Calculated properties

| compound | space group | system | method | result |
|---|---|---|---|---|
| BaLaPt2Bi2 | P-3m1, No. 164 | - | revTPSS | DOS within ~0.2 eV of E_F 0.436 states/eV per atom |
| BaZnIn3 | I4mm, No. 107 | - | WC | DOS within ~0.2 eV of E_F 0.374 states/eV per atom |
| ZnY3N | Pm-3m | - | r²SCAN | DOS within ~0.2 eV of E_F 0.713 states/eV per atom; shear modulus (VRH average) 65.33 GPa; VRH Young's modulus 156.7 GPa; stiffness matrix element C11 180.1 GPa; stiffness matrix element C12 40.28 GPa; stiffness matrix element C44 62.45 GPa |
| Mg2ScCu | F-43m | on the lattice of Mg2ScPd | r²SCAN | DOS within ~0.2 eV of E_F 0.555 states/eV per atom; avg. Fermi velocity v_F 4.194 10⁵ m/s; orientationally averaged unscreened plasma frequency 3.883 eV; bulk resistivity × MFP, directional mean 16.17 10⁻¹⁶ Ω m² |
| V2Co3Al | P4/mmm, No. 123 | - | GGA-PBEsol | DOS within ~0.2 eV of E_F 0.823 states/eV per atom; spin polarisation of the electronic states near the Fermi level 58.92 %; shear modulus (VRH average) 89.81 GPa; VRH Young's modulus 235.3 GPa; stiffness matrix element C11 273.2 GPa; stiffness matrix element C12 172.6 GPa |
| CuGaGe | P4/nmm, No. 129 | - | DFT-LDA | DOS within ~0.2 eV of E_F 0.367 states/eV per atom |
| RuSn2 | I4/mcm, No. 140 | +1% (110) biaxial strain | r²SCAN | DOS within ~0.2 eV of E_F 0.591 states/eV per atom; strain energy 2.915 meV/atom; mean biaxial stress (tension positive) 2.314 GPa |
| BaMg2Zn2 | I4/mmm, No. 139 | - | r²SCAN | DOS within ~0.2 eV of E_F 0.729 states/eV per atom; orientationally averaged unscreened plasma frequency 5.301 eV; ω_p (basal plane) 5.399 eV; c-axis Drude plasma frequency 5.101 eV; bulk resistivity × MFP, directional mean 12.04 10⁻¹⁶ Ω m²; basal-plane resistivity scaling figure of merit (ρ_0λ) 10.82 10⁻¹⁶ Ω m² |
| Rh2Cu3 | I4/mmm, No. 139 | at p = 16 GPa | optB88-vdW | DOS within ~0.2 eV of E_F 1.339 states/eV per atom; maximum atom-resolved spin moment 0.014 Bohr magnetons |
| BaIn2 | Imma, No. 74 | -1.5% (001) biaxial strain | HSE | DOS within ~0.2 eV of E_F 0.168 states/eV per atom; strain energy 3.020 meV/atom; mean biaxial stress (tension positive) -1.029 GPa |
| CuInNO | Pmc21, No. 26 | - | DFT-LDA | DOS within ~0.2 eV of E_F 0.558 states/eV per atom |
| MgNi2Ga | P4/mmm, No. 123 | - | BLYP | DOS within ~0.2 eV of E_F 0.549 states/eV per atom; avg. Fermi velocity v_F 4.741 10⁵ m/s |
| Sn2SiC | P3m1, No. 156 | uniaxially strained by +2% along [0001] | DFT-LDA | DOS within ~0.2 eV of E_F 0.206 states/eV per atom; avg. Fermi velocity v_F 3.897 10⁵ m/s |
| ZrTaRu2 | Fm-3m, No. 225 | - | TM | DOS within ~0.2 eV of E_F 0.833 states/eV per atom; avg. Fermi velocity v_F 3.938 10⁵ m/s |
| NbF2Cl2 | P2/c, No. 13 | at p = 4.5 GPa | GGA-PBEsol | DOS within ~0.2 eV of E_F 0.969 states/eV per atom |
| FeB2 | P63/mmc, No. 194 | - | HSEsol | DOS within ~0.2 eV of E_F 0.168 states/eV per atom |